Within CCSD(T)//ωB97X-D3(BJ), electron-impact ion-pair formation from gas-phase TeOBr₂ giving TeBr₂⁺ and O⁻ (remark: not checked against measurements) is found to have a 0 K thermochemical limit for the reaction of 10.81 eV.

the gas-phase dissociative ionization e⁻ + Au(PMe3) → Au + PMe3⁺ + 2 e⁻ was studied in CCSD(T)//ωB97X-D3(BJ) (remark: not checked against measurements), where its 0 K thermochemical limit for the reaction equals 9.24 eV.

Within B2GP-PLYP-D3(BJ)//ωB97X-D3(BJ), the gas-phase dissociative ionization e⁻ + AlH2(iPr) → AlH2 + iPr⁺ + 2 e⁻ (remark: not checked against measurements) is found to have a 0 K thermochemical limit for the reaction of 10.30 eV.

Within ωB97M-V//ωB97X-D3(BJ), the gas-phase dissociative ionization e⁻ + Mo(PhEt)(CO) → Mo(CO)⁺ + PhEt + 2 e⁻ (PhEt: ethylbenzene) (remark: not checked against measurements) is found to have a 0 K thermochemical limit for the reaction of 8.93 eV.

Within r2SCAN-D4//ωB97X-D3(BJ), the gas-phase ion-pair formation e⁻ + C6F12O → i-C3F7⁻ + CF3CF2CO⁺ + e⁻ (parent molecule: perfluoro(2-methyl-3-pentanone)) (remark: not checked against measurements) is found to have a 0 K thermochemical limit for the reaction of 9.29 eV.

the gas-phase dissociative ionization e⁻ + WCl5(NCMe) → WCl5⁺ + MeCN + 2 e⁻ (NCMe: acetonitrile) was studied in ωB97M-V//ωB97X-D3(BJ) (remark: not checked against measurements), where its 0 K thermochemical limit for the reaction equals 9.63 eV.

the gas-phase EI fragmentation pathway Y(SiH₃)₃ + e⁻ → [Y(SiH₃)₂]⁺ + SiH₃ + 2e⁻ was studied in PBE0-D3(BJ)//ωB97X-D3(BJ) (remark: not checked against measurements; a ground state's spin is unsure), where its 0 K thermochemical limit for the reaction equals 8.58 eV.

Within ωB97M-V//ωB97X-D3(BJ), the gas-phase DEA pathway from ScBr₂(NH₂) to the fragment anion NH₂⁻ and its neutral counterpart ScBr₂ (remark: not checked against measurements) is found to have a 0 K thermochemical limit for the reaction of 3.59 eV.

Within PBE0-D3(BJ)//ωB97X-D3(BJ), the gas-phase ion-pair formation e⁻ + CuCp(thf) → CuCp⁻ + THF⁺ + e⁻ (thf: tetrahydrofuran) (remark: not checked against measurements; a structure keeps a stray imaginary mode) is found to have a 0 K thermochemical limit for the reaction of 9.26 eV.

Within PBE0-D3(BJ)//ωB97X-D3(BJ), Cl atom elimination from InClBr upon gas-phase electron capture to leave the InBr⁻ anion (remark: not checked against measurements) is found to have a 0 K thermochemical limit for the reaction of 1.39 eV.

Within r2SCAN-D4//ωB97X-D3(BJ), the gas-phase dissociative electron attachment e⁻ + GaMe(NH2)2 → GaMe(NH2) + NH2⁻ (remark: not checked against measurements) is found to have a 0 K thermochemical limit for the reaction of 3.12 eV.

the gas-phase dissociative electron attachment e⁻ + GeH3(vinyl) → GeH3⁻ + C2H3 was studied in B2GP-PLYP-D3(BJ)//ωB97X-D3(BJ) (remark: not checked against measurements), where its 0 K thermochemical limit for the reaction equals 2.14 eV.

the gas-phase DEA pathway from In(NCO)₂ to the fragment anion NCO⁻ and its neutral counterpart In(NCO) was studied in PBE0-D3(BJ)//ωB97X-D3(BJ) (remark: not checked against measurements), where its 0 K thermochemical limit for the reaction equals -1.65 eV.

the gas-phase dissociative ionization e⁻ + WO2 → WO + O⁺ + 2 e⁻ was studied in ωB97M-V//ωB97X-D3(BJ) (remark: not checked against measurements; spin-contaminated; a ground state's spin is unsure), where its 0 K thermochemical limit for the reaction equals 20.35 eV.

the gas-phase dissociative ionization e⁻ + Sr(allyl)2 → Sr(allyl)⁺ + allyl + 2 e⁻ was studied in CCSD(T)//ωB97X-D3(BJ) (remark: not checked against measurements), where its 0 K thermochemical limit for the reaction equals 7.40 eV.

the gas-phase dissociative ionization e⁻ + AlPhCl2 → AlPhCl⁺ + Cl + 2 e⁻ was studied in CCSD(T)//ωB97X-D3(BJ) (remark: not checked against measurements), where its 0 K thermochemical limit for the reaction equals 11.96 eV.

Within r2SCAN-D4//ωB97X-D3(BJ), the gas-phase dissociative electron attachment e⁻ + Zr(CF3)(OMe)3 → Zr(CF3)(OMe)2 + OCH3⁻ (remark: not checked against measurements) is found to have a 0 K thermochemical limit for the reaction of 3.30 eV.

Within ωB97M-V//ωB97X-D3(BJ), the gas-phase dissociative electron attachment e⁻ + GaH(OiPr) → Ga(OiPr) + H⁻ (remark: not checked against measurements) is found to have a 0 K thermochemical limit for the reaction of 0.22 eV.

the formation of the MoCl₄⁺/OH⁻ ion pair in electron collisions with free MoCl₄(OH) molecules was studied in B2GP-PLYP-D3(BJ)//ωB97X-D3(BJ) (remark: not checked against measurements), where its 0 K thermochemical limit for the reaction equals 9.49 eV.

the gas-phase dissociative electron attachment e⁻ + HfMeCl2 → HfMeCl⁻ + Cl was studied in B2GP-PLYP-D3(BJ)//ωB97X-D3(BJ) (remark: not checked against measurements), where its 0 K thermochemical limit for the reaction equals 4.46 eV.

Within PBE0-D3(BJ)//ωB97X-D3(BJ), the gas-phase dissociative electron attachment e⁻ + GaCl2(NC4H8) → GaCl(NC4H8)⁻ + Cl (ligand: pyrrolidino) (remark: not checked against measurements) is found to have a 0 K thermochemical limit for the reaction of 2.01 eV.

Within CCSD(T)//ωB97X-D3(BJ), the gas-phase ion-pair formation e⁻ + SiH2(SiMe3) → SiH(SiMe3)⁺ + H⁻ + e⁻ (remark: not checked against measurements) is found to have a 0 K thermochemical limit for the reaction of 9.94 eV.

Within r2SCAN-D4//ωB97X-D3(BJ), the gas-phase dissociative electron attachment e⁻ + SiF3(dmp) → SiF3 + dmp⁻ (dmp: 3-dimethylaminopropyl) (remark: not checked against measurements) is found to have a 0 K thermochemical limit for the reaction of 4.20 eV.

the gas-phase dissociative ionization e⁻ + InMeBr → InBr + CH3⁺ + 2 e⁻ was studied in CCSD(T)//ωB97X-D3(BJ) (remark: not checked against measurements), where its 0 K thermochemical limit for the reaction equals 10.36 eV.

Within PBE0-D3(BJ)//ωB97X-D3(BJ), the gas-phase dissociative electron attachment e⁻ + GaMe2(O2CH) → GaMe(O2CH) + CH3⁻ (remark: not checked against measurements) is found to have a 0 K thermochemical limit for the reaction of 3.31 eV.

Within CCSD(T)//ωB97X-D3(BJ), the gas-phase dissociative electron attachment e⁻ + MgH(NHMe) → MgH⁻ + NHMe (remark: not checked against measurements) is found to have a 0 K thermochemical limit for the reaction of 2.41 eV.

Within PBE0-D3(BJ)//ωB97X-D3(BJ), the gas-phase dissociative ionization e⁻ + tBuF → tBu⁺ + F + 2 e⁻ (parent molecule: tert-butyl fluoride) is found to have a 0 K thermochemical limit for the reaction of 11.49 eV.

the gas-phase dissociative ionization e⁻ + SiMe2F → SiMeF + CH3⁺ + 2 e⁻ was studied in B2GP-PLYP-D3(BJ)//ωB97X-D3(BJ) (remark: not checked against measurements), where its 0 K thermochemical limit for the reaction equals 12.13 eV.

Within r2SCAN-D4//ωB97X-D3(BJ), the gas-phase dissociative electron attachment e⁻ + Hf(MeCp)(NMe2)2 → Hf(MeCp)(NMe2) + NMe2⁻ (remark: not checked against measurements; a ground state's spin is unsure) is found to have a 0 K thermochemical limit for the reaction of 3.50 eV.

Within B2GP-PLYP-D3(BJ)//ωB97X-D3(BJ), the gas-phase dissociative ionization e⁻ + CF3CH=CHCF3 → CF3CHCCF3 + H⁺ + 2 e⁻ (parent molecule: (E)-1,1,1,4,4,4-hexafluoro-2-butene) (remark: this method's mean absolute error is over its lab check's limit) is found to have a 0 K thermochemical limit for the reaction of 18.45 eV.

Within r2SCAN-D4//ωB97X-D3(BJ), the gas-phase dissociative ionization e⁻ + α-terpinene → C9H13⁺ (SMILES C[CH]C1=CC=C(C)CC1) + CH3 + 2 e⁻ (parent molecule: 1-isopropyl-4-methyl-1,3-cyclohexadiene) is found to have a 0 K thermochemical limit for the reaction of 8.65 eV.

the gas-phase dissociative ionization e⁻ + Mo(NtBu)H2 → Mo(NtBu)H + H⁺ + 2 e⁻ was studied in PBE0-D3(BJ)//ωB97X-D3(BJ) (remark: not checked against measurements), where its 0 K thermochemical limit for the reaction equals 16.32 eV.